Task: estimate the LAK on r²SCAN geometries result for bulk SnO2 (P42/mnm) in which Mn substitutes for 4.17 mol% of the Sn (dopant density 1.1×10²¹ cm⁻³) (neutral dopants on a regular lattice, r2SCAN cell of the dopant-free crystal, SOC off) (remark: not checked against measurements).
Answer: mean energy of the second-lowest minority-spin Mn d level in the conduction band relative to the VBM 3.09 eV, energy of the bottom of the second-lowest minority-spin manganese d level in the conduction band above the valence-band maximum 3.00 eV, E_top − E_VBM of the second-lowest minority-spin Mn d-derived level in the conduction band 3.16 eV, filling fraction of the second-lowest Mn d level in the conduction band for the minority spin 0.0 % and on-site Mn weight of the 2nd-lowest minority-spin Mn d state in the CB 87 %